First-principles data

a film of SrO(100) (Fm3̄m) on CaCN₂(011̄2) (R3̄m) was studied in r2SCAN+rVV10 with HSE06 band edges, where its valence offset (film less substrate) equals -0.523 eV and its conduction offset (film less substrate) equals -0.602 eV.
Within r²SCAN, NbW9 [P4/mmm] is found to have a volume of 16 Å³/atom.
Within r2SCAN+rVV10, C2/m Nb6C5(021) on P63/mmc BN(0001) (remark: this method failed a lab check: work of separation) is found to have a work of separation of 0.613 J/m².
Within r2SCAN+rVV10, Al₂O₃(011̄2) (R3̄c) grown on ZnO(101̄0) (P6₃mc) is found to have a work of separation of 1.38 J/m², a shortest distance across of 1.86 Å and an interface dipole of -0.503 eV.
Pd₃B(010) (Pnma) grown on AlGaN₂(100) (Pmc2₁) [wurtzite (11-20)] was studied in r2SCAN+rVV10, where its shortest distance across equals 2.08 Å and its interface dipole equals -0.447 eV.
TiAlN₂(001) (P4/mmm) [rock salt (100)]/MgAl₂O₄(100) (Fd3̄m) was studied in r2SCAN+rVV10 with HSE06 band edges (remark: this method failed a lab check: a barrier's change between two metals on one substrate), where its electron barrier equals 2.22 eV and its hole barrier equals 5.05 eV.
Within r2SCAN+rVV10, KCl(100) (Fm3̄m) grown on OsAl₂(001) (I4/mmm), coincidence cell 2 is found to have a work of separation of 0.320 J/m², a shortest distance across of 2.58 Å and an interface dipole of -1.42 eV.
Within an estimate of the branch point (r2SCAN+rVV10), Al₂Hg₄GeTe₅Br₈ [I4̄] is found to have a height of the branch point above the valence-band top of 0.38 eV.